Computed values

EtCOOH adsorbed on fluorinated α-Al2O3(0001), with 15.3 bridging F per nm², coverage 0.73 per nm², intact by RPBE-D3//r2SCAN+rVV10 (remark: not checked against measurements) -> binding energy to the surface (negative if bound) -0.31 eV
CF3COOH on an amorphous HfO2 film surface with [OH] = 6.7 nm⁻², coverage 0.84 per nm², intact by r2SCAN+rVV10 in VASP (remark: not checked against measurements; one small patch, and a learned potential made the glass; at best metastable, as a reacted form is lower in r2SCAN+rVV10; a bond of the surface opens) -> binding energy to the surface (negative if bound) -1.36 eV
pyridine adsorbed on α-cristobalite SiO2(101) with 4.9 Si-CH3 per nm², coverage 0.61 per nm², intact by RPBE-D3//r2SCAN+rVV10 (remark: not checked against measurements) -> binding energy to the surface (negative if bound) -0.38 eV
SiHCl3 on an otherwise clean Ru(0001) surface, coverage 0.99 per nm², intact by rev-vdW-DF2 (remark: the same calculation in r2SCAN+rVV10 missed its lab check; at best metastable, as a reacted form is lower in r2SCAN+rVV10) -> binding energy to the surface (negative if bound) -0.57 eV
Zr(NEtMe)4 adsorbed on bare Mo(110), coverage 0.65 per nm², intact by vdW-DF2 (remark: the same calculation in r2SCAN+rVV10 missed its lab check) -> binding energy to the surface (negative if bound) -1.76 eV
RuCp2 adsorbed on bare Si(100), with buckled dimers (p(2×2)), coverage 0.85 per nm², intact by r2SCAN+rVV10 (remark: this method missed its lab check; partly dissociated, with a bond stretched by over 18%) -> binding energy to the surface (negative if bound) -2.21 eV
CF2 on the bare p(2×2)-reconstructed Ge(100) surface with buckled dimers, coverage 0.78 per nm², intact by r2SCAN+rVV10 (remark: this method missed its lab check) -> binding energy to the surface (negative if bound) -1.88 eV
AlMe2(OiPr) adsorbed on β-Si3N4(0001) with 6.0 F and 6.0 NH per nm², coverage 0.67 per nm², intact by rev-vdW-DF2//r2SCAN+rVV10 (remark: not checked against measurements; counts from the monomer, though the vapour can be largely dimers; at best metastable, as a reacted form is lower in r2SCAN+rVV10) -> binding energy to the surface (negative if bound) -0.78 eV
atomic F adsorbed on bare θ-TaN(0001), ending in Ta, coverage 1.12 per nm² by RPBE (remark: the same calculation in r2SCAN+rVV10 missed its lab check; the surface is metastable, as it has a lower form) -> binding energy to the surface (negative if bound) -5.48 eV, adsorption energy using one-half the total energy of free F2 as the zero -4.50 eV
O2 adsorbed on Si-terminated tetragonal MoSi2(112) by optB88-vdW//rev-vdW-DF2 (remark: the same calculation in rev-vdW-DF2 missed its lab check; the surface itself rearranges; some starts fell apart, so it may be short-lived) -> ΔE_ads (negative for stable adsorption) -2.50 eV, formation energy relative to H2O(g) and H2(g) 2.27 eV
InMe3 adsorbed on bare rutile TiO2(110), coverage 0.87 per nm², intact by r2SCAN+rVV10 (remark: not checked against measurements; depends on the slab's thickness; at best metastable, as a reacted form is lower in r2SCAN+rVV10) -> binding energy to the surface (negative if bound) -1.05 eV